Simulation summary

## Al(CH3)2 adsorbed on Al/Rh-terminated RhAl(110)
r2SCAN+rVV10//rev-vdW-DF2 results
remark: the same calculation in rev-vdW-DF2 missed its lab check
formation energy w.r.t. Al(s) + CH4(g) + H2(g): -0.23 eV

## Mo((CH3)3CN)(N(CH3)2)2 adsorbed on Mo(110)
RPBE//rev-vdW-DF2 results
remark: the same calculation in rev-vdW-DF2 missed its lab check
formation energy referenced to solid Mo and gas-phase CH4, NH3 and H2: 7.73 eV

## cyclic adsorbate cyclo[CH2CH2CH2CH2CH2CH] on a Ru(10-11) slab
optB88-vdW//rev-vdW-DF2 results
remark: the same calculation in rev-vdW-DF2 missed its lab check
formation energy referenced to gas-phase CH4 and H2: 3.47 eV

## CH2CHCHC* on Al/Sc-terminated Al3Sc(111)
rev-vdW-DF2 results
remark: this method missed its lab check
formation energy referenced to gas-phase CH4 and H2: 4.16 eV

## interstitial H near the a-Al2O3/a-InGa3Zn2O8 interface, z = 1.3 Å into a-InGa3Zn2O8 (z = 0 at interface 2), nearest bonded atoms 1 O at q = +1, 1 Ga and 1 In at q = -1, ε_F = ε_VBM of a-InGa3Zn2O8, μ set by molecular H2
HISS results
remark: one site in one model; not checked against measurements
E_form(q = +1): -3.82 eV
E_form(q = 0): 2.44 eV

## CH3CH2CH2C adsorbate on the aluminum-terminated (001) face of θ-CuAl2
r2SCAN+rVV10//rev-vdW-DF2 results
remark: the same calculation in rev-vdW-DF2 missed its lab check
formation energy referenced to gas-phase CH4 and H2: 2.95 eV

## N on O's site in amorphous In-Zn oxide (In:Zn = 2:1), at an O site originally bonded to Zn at 1.98 Å, In at 2.12 Å, In at 2.12 Å, In at 2.59 Å, Fermi level at the conduction band minimum, against ½N2 and ½O2
HISS results
remark: a learned potential made the glass; not checked against measurements, and a related check on crystals missed; a single hole may be bound too weakly; one site in one model
E_form, charge state 0: 4.96 eV

## Cl on O's site in amorphous InGaZnO4 (cooled at 3 K/ps), at an O site originally bonded to Zn at 1.98 Å, In at 2.15 Å, In at 2.17 Å, In at 2.19 Å, Fermi level at the conduction band minimum, against ½Cl2 and ½O2
HISS results
remark: a learned potential made the glass; not checked against measurements; one site in one model
E_form, charge state +1: 2.49 eV

## Ta(NH2)(HF) adsorbed on N-terminated ε-TaN(10-11)
r2SCAN+rVV10//rev-vdW-DF2 results
remark: the same calculation in rev-vdW-DF2 missed its lab check; some starts fell apart, so it may be short-lived
formation energy referenced to solid Ta and gas-phase HF, NH3 and H2: -1.37 eV

## CC(CF3)O on Rh(211)
r2SCAN+rVV10//rev-vdW-DF2 results
remark: the same calculation in rev-vdW-DF2 missed its lab check; the slab's lower magnetic state isn't used
E_f (vs. CH4(g), H2O(g), HF(g), H2(g)): 4.63 eV

## CCC adsorbed on Co/Si-terminated CoSi(100)
optB88-vdW//rev-vdW-DF2 results
remark: the same calculation in rev-vdW-DF2 missed its lab check
formation energy referenced to gas-phase CH4 and H2: 5.88 eV

## SiH adsorbed on Ni-terminated δ-Ni2Si(100) (axes b < a < c)
optB88-vdW//rev-vdW-DF2 results
remark: the same calculation in rev-vdW-DF2 missed its lab check
formation energy referenced to gas-phase SiH4 and H2: -0.76 eV

## an O vacancy near the interface of amorphous Al2O3 on amorphous InGaZnO4, 3.9 Å into the amorphous InGaZnO4 from interface 2, at a site bonded to 3 Ga + 1 Zn, Fermi level at the VBM of amorphous InGaZnO4, against O2 molecules
HISS results
remark: one site in one model; not checked against measurements
E_form(q = 0): 4.55 eV

## fluorine substituting for oxygen in amorphous indium zinc oxide with In:Zn = 1:5, O site, originally CN = 4 with r(O–Zn) = 2.00, 2.11 Å and r(O–In) = 2.15, 2.21 Å, E_C − E_F = 0, w.r.t. ½F2 and ½O2
r2SCAN meta-GGA results
remark: a learned potential made the glass; not checked against measurements; one site in one model; in a larger cell the conduction band may take its electrons
E_form, charge state -1: 0.25 eV

## CH2OH* on the Si-terminated hexagonal MoSi2(10-11) surface
optB88-vdW//rev-vdW-DF2 results
remark: the same calculation in rev-vdW-DF2 missed its lab check; the surface itself rearranges
ΔE_form with CH4, H2O and H2 gases as the energy reference: 0.75 eV

## nitrogen substituting for oxygen in amorphous indium zinc oxide with In:Zn = 1:1, on the oxygen site formerly bound to zinc at 1.95 and 2.08 Å and to indium at 2.07 and 2.14 Å, Fermi energy at the conduction band edge, with respect to ½N2 and ½O2
r2SCAN meta-GGA results
remark: a learned potential made the glass; not checked against measurements, and a related check on crystals missed; one site in one model
E_form, charge state +1: 5.58 eV
E_form, charge state -1: 4.27 eV

## O-site F dopant in amorphous InGaZnO (In/Ga/Zn = 1/4/1), O site originally coordinated by two Ga (1.82, 1.83 Å) and one Zn (2.02 Å), Fermi level at the CBM, referenced to ½F2 and ½O2
r2SCAN meta-GGA results
remark: a learned potential made the glass; not checked against measurements; one site in one model; the ion has left its site, so it's more like an interstitial near a neutral vacancy
E_form, charge state -1: 0.66 eV

## W(CO) on W(110)
RPBE//rev-vdW-DF2 results
remark: the same calculation in rev-vdW-DF2 missed its lab check
formation energy referenced to solid W and gas-phase CH4, H2O and H2: 2.26 eV

## adsorbed CH2C on Si-terminated tetragonal WSi2(112)
r2SCAN+rVV10//rev-vdW-DF2 results
remark: the same calculation in rev-vdW-DF2 missed its lab check; the surface itself rearranges
formation energy referenced to gas-phase CH4 and H2: 2.27 eV

## interstitial O in amorphous In-Ga oxide (In:Ga = 1:5), at a site where it rests at charge 0 as a peroxide ion, with O bonded to Ga at 1.99 Å, Ga at 2.07 Å, and O bonded to Ga at 1.88 Å, Ga at 2.34 Å, Fermi level at the conduction band minimum, against ½O2
HISS results
remark: a learned potential made the glass; not checked against measurements, and a related check on crystals missed; a single hole may be bound too weakly; one site in one model; a lower form of another sort isn't counted
E_form, charge state -1: -1.16 eV

## CHNH adsorbed on Si-terminated IrSi(011) (axes b < a < c)
RPBE//rev-vdW-DF2 results
remark: the same calculation in rev-vdW-DF2 missed its lab check
ΔE_form with CH4, NH3 and H2 gases as the energy reference: 1.55 eV

## CHNH* on Hf/N-terminated HfN(100)
rev-vdW-DF2 results
remark: this method missed its lab check; the program warned about an electronic state
ΔE_form with CH4, NH3 and H2 gases as the energy reference: 0.94 eV

## interstitial H in the near-interface region of the Al2O3/GaN(0001) system, 0.8 Å into the GaN from interface 2, the N face, (000-1), of GaN against Al2O3, bonded to 1 N at charge +1, bonded to 3 Al at charge -1, Fermi level at the VBM of GaN, against H2 molecules
HISS results
remark: one site in one model; its depth differs with its charge; not checked against measurements
E_form(q = -1): 4.34 eV

## O interstitial in an amorphous In-Zn mixed oxide (In:Zn = 5:1 by moles of metal), at a site where it rests at charge 0 as a peroxide ion, with O bonded to In at 2.26 Å, In at 2.33 Å, and O bonded to Zn at 2.06 Å, In at 2.29 Å, In at 2.36 Å, Fermi level at the conduction band minimum, against ½O2
r2SCAN meta-GGA results
remark: a learned potential made the glass; not checked against measurements, and a related check on crystals missed; a single hole may be bound too weakly; one site in one model
E_form, charge state -1: -0.05 eV